[r2SCAN+rVV10] Ru_1 on Rh(100) (remark: the program warned about an electronic state; functionals disagree on its spin): d_min(adatom–Rh) at the lowest-energy adsorption site = 2.48 Å, zad − z_top(clean) at the lowest-energy site = 1.62 Å, Bader partial charge at the energetically preferred site = 0.22 e, unsigned Hirshfeld spin moment of the adatom in its ground-state adsorption site = 2.12 μB